Calculations on GdPt3Ge (space group P4mm) (on the lattice of ScPt3Ge) with DFT-HSE06 yield a total magnetic moment per atom of 1.44 μ_B/atom.

Calculations on Ni₂Fe₂CoMn (space group P2/m) with DFT-PBEsol yield a total magnetic moment per atom of 1.16 μ_B/atom.

Calculations on MoNa₂F₆ (space group P-31m) with MS1 yield a total magnetic moment per atom of 0.22 μ_B/atom.

With mBEEF, we obtain for Mo₂VTiO₆ (space group R3) (remark: doubtful) a total magnetic moment per atom of 0.44 μ_B/atom.

With MS-PBEl, we obtain for In₂PdAg₂Co (space group P3m1) a total magnetic moment per atom of 0.31 μ_B/atom.

Calculations on Mn2PtPdNi2 (space group P4/mmm) (at 4 GPa) with MS1 yield a total magnetic moment per atom of 1.67 μ_B/atom.

With DFT-r2SCAN, we obtain for FeGe2 (space group P4/mmm) (spins alternating (110) planes) a total magnetic moment per atom of 0.00 μ_B/atom.

Calculations on Pb₂Co₂Ir₂FeMn (space group P-4m2) with DFT-r2SCAN yield a total magnetic moment per atom of 1.38 μ_B/atom.